DFT results

Within r2SCAN, orthorhombic intermetallic Rh3AuZn4 [Pmmm] is found to have a states at Fermi level with spin-orbit coupling of 0.29 per eV per atom. Within r2SCAN, rhombohedral intermetallic Fe6CoPt12 [R-3] is found to have a states at Fermi level with spin-orbit coupling of 0.69 per eV per atom and a cohesive energy with spin-orbit coupling of 5.19 eV/atom.